Simulation summary

When 1T-Ta$_2$CS$_2$ is calculated with r2SCAN+rVV10, the highest Drude plasma frequency along any direction is 5.05 eV and the mean in-plane plasma energy ħω_p is 5.05 eV.
We ran r2SCAN+rVV10 on Lu$_3$BC$_3$ (space group Cmcm) and found that its highest Drude plasma frequency along any direction is 2.25 eV and its range of the plasma energy ħω_p over all directions (highest minus lowest) is 0.13 eV.
We ran r2SCAN+rVV10 on Sr2Nb5O9 (space group P4/mmm) and found that its highest Drude plasma frequency along any direction is 3.69 eV and its range of the plasma energy ħω_p over all directions (highest minus lowest) is 2.32 eV.
We ran r2SCAN+rVV10 on covellite CuS (space group P6$_3$/mmc) and found that its highest Drude plasma frequency along any direction is 4.12 eV and its range of the plasma energy ħω_p over all directions (highest minus lowest) is 2.61 eV.
When calcium indium nitride (CaIn$_5$N$_2$) (space group P-3m1) is calculated with r2SCAN+rVV10, the highest Drude plasma frequency along any direction is 5.47 eV and the range of the plasma energy ħω_p over all directions (highest minus lowest) is 4.84 eV.
When Cu3P (space group P63/mmc) is calculated with r2SCAN+rVV10, the highest Drude plasma frequency along any direction is 2.83 eV and the range of the plasma energy ħω_p over all directions (highest minus lowest) is 0.50 eV.
We ran r2SCAN+rVV10 on barium rhodium hydride (BaRhH$_2$) (space group Cmcm) and found that its highest Drude plasma frequency along any direction is 4.86 eV and its range of the plasma energy ħω_p over all directions (highest minus lowest) is 3.22 eV.
We ran r2SCAN+rVV10 on cesium palladium hydride (CsPdH$_4$) (space group P4/mmm) and found that its highest Drude plasma frequency along any direction is 5.90 eV.